Computed values

Dy2Ir3Ga9 [Cmcm]
functional: r2SCAN
incompressibility: 143 GPa

Y2Bi2O7 [C222_1]
functional: r2SCAN
magnetic moment per atom: 0.00 μB per atom

PdAlGeIrTe2 [P2_1/c]
functional: HSE06
theoretical min. direct gap: 0.92 eV

La4GaTe3 [Pm-3m]
functional: r²SCAN+rVV10
ρ: 6.32 g/cm3
energy relative to the most stable decomposition products: 20 meV/atom
cohesion energy: 5.00 eV per atom
electronic DOS g(EF): 0.33 per eV per atom

MnSn2O5 [Cmcm]
functional: HSE06
magnetic moment per atom: 0.00 μB per atom

Sr2Ir3O9 [Cmcm]
functional: SCAN
magnetic moment per atom: 0.00 μB per atom

Ba2Al2Si2O8Te [R-3], (10-11) facet
functional: r2SCAN
surface energy σ: 0.79 J/m2

La3AlO6 [Pnma]
functional: HSE06
magnetic moment per atom: 0.00 μB per atom

HfMnAs2 [P3m1], (01-11) surface
functional: r2SCAN
remark: may be polar
surface energy σ: 0.72 J/m2

ZnBeGe2N4 [Pc]
functional: HSE06
theoretical min. direct gap: 3.99 eV
theoretical band gap including spin-orbit coupling: 3.99 eV

Ba3AlHO4 [I4/mcm], (112) facet, atoms: as cut
functional: band alignment in G0W0 (on r²SCAN's bands)
E_vac − E_VBM at the G0W0 level: 3.78 eV
depth of the G0W0 quasiparticle conduction band edge below the vacuum level: -2.10 eV

KNa2Th2Mg4P4N2Cl [I4/mmm]
functional: r²SCAN+rVV10
magnetic moment per atom: 0.00 μB per atom